Computed values

We ran r2SCAN+rVV10 on K<sub>2</sub>Cu<sub>2</sub>Te<sub>5</sub> (Cmcm, No. 63) and found that its elastic constant (C11) is 61.2 GPa, its elastic constant (C12) is 20.2 GPa, its elastic constant (C13) is 19.1 GPa, its elastic constant (C22) is 43.9 GPa, its elastic constant (C23) is 12.1 GPa and its elastic constant (C33) is 52.7 GPa. We ran r2SCAN+rVV10 on C<sub>18</sub>H<sub>24</sub>N<sub>6</sub>O<sub>6</sub>S<sub>2</sub> (P-1, No. 2) and found that its mean Bader basin volume (C) is 10.6 Å³, its mean Bader basin volume (H) is 4.7 Å³, its mean Bader basin volume (O) is 17.6 Å³, its mean Bader basin volume (N) is 16.9 Å³ and its mean Bader basin volume (S) is 5.1 Å³.